First-principles data

Crystal	Symmetry	Functional	Binding energy E_B of the indirect exciton screened by both electronic and ionic polarisation [eV]	E_b (lowest exciton, electronic + ionic screening) [eV]	Radius of the lowest-energy exciton including ionic screening [angstrom]	Phonon energy ħω below which 90% of the lattice screening arises [meV]	Relative lowering of the binding energy E_b of the lowest-lying exciton, direct or indirect, by lattice polarization [%]
ZrS3	P21/m, monoclinic	r²SCAN+rVV10	0.1139	0.1139	7.0	44	26